Computed values

Q: What does r2SCAN+rVV10 give for BaN2Br2 (P-3m1)?
A: The barium 5p occupation number per atom is 6.0, the DOS-weighted average of E − E_VBM over occupied Ba 5p states is -10.84 eV, the nitrogen 2p occupation number per atom is 3.1, the DOS-weighted average of E − E_VBM over occupied N 2p states is -5.44 eV, the bromine 4p occupation number per atom is 5.8 and the DOS-weighted average of E − E_VBM over occupied Br 4p states is -0.58 eV.

Task: estimate the r2SCAN+U shifted to the HSE06 gap result for PbCo(SeO4)2 (C2/m).
Answer: long-wavelength index of refraction 1.88, electronic dielectric constant 3.54, optical constant n at 589 nm 1.92, double refraction at long wavelengths 0.055, birefringence Δn at 589 nm 0.057 and ν_d 32

Q: What does r2SCAN shifted to the HSE06 gap give for Cu4Ga3AlSe8 (P1)?
A: The computed E_onset − E_g is 0.10 eV, the optical absorption edge at 10 μm⁻¹ (direct transitions only) is 2.67 eV, the direct absorption coefficient at 589 nm is 4.8 per μm and the photovoltaic efficiency limit of a 0.5 μm film from direct optical transitions is 28.1 %.

Task: estimate the r²SCAN result for Ni2Pd3Pt2 (C2/m).
Answer: atomic volume 14.1 Å³ per atom

Task: estimate the r2SCAN+rVV10 result for ZnC2O4N4H6 (zinc hydrazinecarboxylate) (Pc).
Answer: valence-band separation E_v1 − E_v2 0.00 eV

Q: What does r²SCAN give for ZrSiAs2 (Pm)?
A: The solar absorptivity of the opaque material is 49 %, the luminous transmittance T_lum for a 10 nm thin film is 17 %, the hyperbolic bandwidth is 0.00 eV and the mean imaginary dielectric constant ε₂ due to interband transitions at wavelengths of 800 to 2500 nm is 19.

Task: estimate the r²SCAN result for PrGa (Cmcm).
Answer: color coordinate L* 72, CIELAB a* 2, CIE b* 0.00 and CIELAB chroma C* 2

Q: What does r²SCAN give for Rb3Dy2TmO6 (C2/m)?
A: The electron m* (∥ b) is 0.55 m0, the m_e*[100] is 0.55 m0 and the effective mass of electrons along the ab-plane normal is 0.64 m0.

Q: What does r2SCAN+rVV10 shifted to the HSE06 gap give for Cs2LiSmBr6 (Fm-3m)?
A: The optical absorption edge at 10 μm⁻¹ (direct transitions only) is 5.52 eV, the direct absorption coefficient at 589 nm is 0.00 per μm and the photovoltaic efficiency limit of a 0.5 μm film from direct optical transitions is 0.0 %.

Q: What does r²SCAN give for Ca8Rh2Zn (Cm)?
A: The shortest Ca–Rh bond length is 2.90 Å and the shortest Ca–Zn bond length is 3.18 Å.

Q: What does r2SCAN shifted to the HSE06 gap give for Cd(BH4)2 (P42nm)?
A: The long-wavelength index of refraction is 1.70, the electronic dielectric constant is 2.90, the optical constant n at 589 nm is 1.73, the double refraction at long wavelengths is 0.016, the birefringence Δn at 589 nm is 0.018 and the ν_d is 35.

Task: estimate the r2SCAN+U result for La2NiCoO6 (P21/c).
Answer: saturation magnetisation μ_0M_s 0.30 T